First-principles data

Calculations on the (0001) surface plane of Ag₂GaAl₂C [P-3, no. 147] with RPBE yield an oxygen adsorption energy calculated with the RPBE functional of 0.13 eV. Calculations on the (010) surface plane of Ga₄As₂O₉ [Pmc2₁, no. 26] with r2SCAN yield a specific surface energy of 0.65 J/m^2. Calculations on hafnium trifluoride [Pnma, no. 62] with r2SCAN yield a compression modulus of 109 GPa. With G0W0 from r²SCAN, before the exciton, we obtain for Ga₅O₆N [C2/m, no. 12] a calculated Eg (G0W0, no excitonic correction) of 4.28 eV. With r2SCAN, we obtain for Sc₇Fe₆Ga [R-3, no. 148] a density of 4.91 g/cm^3, a signed distance to the hull of all other phases (positive above) of 185 meV atom⁻¹, a cohesive energy per atom of 4.25 eV per atom and a density of states at the Fermi energy of 0.69 per eV per atom. Calculations on magnesium selenide [Pm-3n, no. 223] with HSE06 yield a calculated energy gap of 3.36 eV. Experiment gives MgSe (zinc blende, F-43m) a band gap of 4.05 eV (300 K). With r2SCAN, we obtain for V₁₀Ge₅C₆ [P-6m2, no. 187] a ΔHf of -0.49 eV per atom. With r2SCAN, we obtain for Nb3Re2Sn2 [I4/mmm] a ΔHf of -0.06 eV per atom. Calculations on a S-for-Cl substitution (SCl) in K₂PbSnBr₂Cl₄ [P2₁/c, no. 14] with the study of a defect (r²SCAN+rVV10, against HSE06's band edges, with one trapped carrier's self-interaction removed) yield a defect formation energy (DFE) with EF at the center of the band gap, under defect-favoring growth conditions of 0.03 eV. Calculations on the (001) surface plane of Ag₂BiCl₂F₃ [P-1, no. 2] with r2SCAN yield a specific surface energy of 0.17 J/m^2. With r2SCAN, we obtain for ThPdSn [Pnma] an atomic volume of 23.7 Å^3/atom. Calculations on the (10-10) surface plane of delta-AuSn [P6₃/mmc, no. 194] (sites: 1) with RPA, on RPBE's structures yield a ΔE_S* (RPA) of -0.27 eV.